Simulation summary

We ran r2SCAN+U on Al1 Cr3 O12 Rh1 (space group R-3, rhombohedral) and found that its mass density is 3.31 g/cm³ and its formation energy ΔE_cp relative to the most competing phases is 3 meV per atom.
When Ga1 O2 Tl1 (space group I-42d, tetragonal) is calculated with r²SCAN, the mass density is 7.95 g/cm³, the formation energy ΔE_cp relative to the most competing phases is 26 meV per atom and the cohesive energy per atom is 4.20 eV per atom.
When B2 O4 Sr1 (space group Pbcn, orthorhombic) is calculated with r²SCAN, the mass density is 3.34 g/cm³, the formation energy ΔE_cp relative to the most competing phases is 7 meV per atom and the cohesive energy per atom is 6.56 eV per atom.
When Al1 C2 Ti2 (space group P-6m2, hexagonal) is calculated with r²SCAN, the mass density is 4.15 g/cm³, the formation energy ΔE_cp relative to the most competing phases is 55 meV per atom, the cohesive energy per atom is 6.38 eV per atom and the total density of states (TDOS) at E_F is 0.35 per eV per atom.
When Ca2 O8 Pd1 V2 (space group P-1, triclinic) is calculated with r2SCAN+rVV10, the mass density is 4.01 g/cm³, the formation energy ΔE_cp relative to the most competing phases is 24 meV per atom and the cohesive energy per atom is 5.84 eV per atom.
When Rh2 Zn1 (space group R-3m, rhombohedral) is calculated with rev-vdW-DF2, the mass density is 10.89 g/cm³ and the total density of states (TDOS) at E_F is 1.15 per eV per atom.
We ran r²SCAN on ZrNH (space group P-62m) and found that its mass density is 6.48 g/cm³, its formation energy ΔE_cp relative to the most competing phases is -60 meV per atom and its cohesive energy per atom is 5.63 eV per atom.
We ran r2SCAN+D4 on Cd3 Se4 (space group P-421m, tetragonal) and found that its mass density is 5.80 g/cm³ and its formation energy ΔE_cp relative to the most competing phases is 71 meV per atom.
When Cs5RbIn2Bi2As2 (space group C2/m) is calculated with r2SCAN+rVV10, the mass density is 5.00 g/cm³ and the cohesive energy per atom is 2.34 eV per atom.
We ran r2SCAN+D4 on LaBiTe5 (space group Cmcm) and found that its mass density is 7.41 g/cm³, its formation energy ΔE_cp relative to the most competing phases is 111 meV per atom and its total density of states (TDOS) at E_F is 0.27 per eV per atom.
We ran r²SCAN on Al4 As2 Ca3 Mg2 Si4 (space group C2/m, monoclinic) and found that its mass density is 2.72 g/cm³, its formation energy ΔE_cp relative to the most competing phases is 49 meV per atom and its cohesive energy per atom is 3.80 eV per atom.
When Nb1 O8 V3 (space group Cm, monoclinic) is calculated with r2SCAN+U, the mass density is 4.25 g/cm³ and the formation energy ΔE_cp relative to the most competing phases is 30 meV per atom.
We ran r²SCAN on Cr1 Mn1 Si4 (space group P6222, hexagonal) and found that its mass density is 5.25 g/cm³, its formation energy ΔE_cp relative to the most competing phases is 93 meV per atom, its cohesive energy per atom is 4.39 eV per atom and its total density of states (TDOS) at E_F is 0.29 per eV per atom.
When HfTaZnGa4Ge (space group Pmm2) is calculated with r²SCAN, the mass density is 10.03 g/cm³, the formation energy ΔE_cp relative to the most competing phases is 27 meV per atom, the cohesive energy per atom is 4.16 eV per atom and the total density of states (TDOS) at E_F is 0.13 per eV per atom.
We ran r2SCAN+U on Cu5 O8 V2 (space group P21/c, monoclinic) and found that its mass density is 4.76 g/cm³ and its formation energy ΔE_cp relative to the most competing phases is 28 meV per atom.
When Li1 O2 W1 (space group C2/c, monoclinic) is calculated with r2SCAN+U, the mass density is 9.39 g/cm³ and the formation energy ΔE_cp relative to the most competing phases is 247 meV per atom.
When Sc4Ru5In (space group R-3m) is calculated with r²SCAN, the mass density is 8.15 g/cm³, the formation energy ΔE_cp relative to the most competing phases is 32 meV per atom, the cohesive energy per atom is 5.48 eV per atom and the total density of states (TDOS) at E_F is 0.64 per eV per atom.
We ran r²SCAN on Al1 Os1 Re1 (space group I4mm, tetragonal) and found that its mass density is 15.97 g/cm³, its formation energy ΔE_cp relative to the most competing phases is 49 meV per atom, its cohesive energy per atom is 6.72 eV per atom and its total density of states (TDOS) at E_F is 0.40 per eV per atom.
We ran r²SCAN on Ge4MoO11 (space group P-1) and found that its mass density is 5.98 g/cm³, its formation energy ΔE_cp relative to the most competing phases is 45 meV per atom and its cohesive energy per atom is 5.11 eV per atom.
When Al1 Cr1 H2 O4 (space group Pm, monoclinic) is calculated with r2SCAN+U, the mass density is 4.05 g/cm³ and the formation energy ΔE_cp relative to the most competing phases is 19 meV per atom.
We ran r2SCAN+rVV10 on Bi5 Cl24 Li5 Pb1 Zn1 (space group I-4, tetragonal) and found that its mass density is 4.29 g/cm³, its formation energy ΔE_cp relative to the most competing phases is 22 meV per atom and its cohesive energy per atom is 3.06 eV per atom.
We ran r²SCAN on Ba1 F12 Ni4 (space group I4/mmm, tetragonal) and found that its mass density is 4.23 g/cm³ and its cohesive energy per atom is 4.25 eV per atom.
When B2 CsF is calculated with r2SCAN+rVV10, the mass density is 5.41 g/cm³, the formation energy ΔE_cp relative to the most competing phases is 51 meV per atom and the cohesive energy per atom is 3.68 eV per atom. Experimentally, CsF (Fm-3m) has a density of 4.64 g/cm³ (single crystal) and a cohesive energy of 171.5 kcal/mol.
When B4 Os1 Re1 (space group P-6m2, hexagonal) is calculated with r²SCAN, the mass density is 12.87 g/cm³, the formation energy ΔE_cp relative to the most competing phases is 7 meV per atom, the cohesive energy per atom is 7.05 eV per atom and the total density of states (TDOS) at E_F is 0.14 per eV per atom.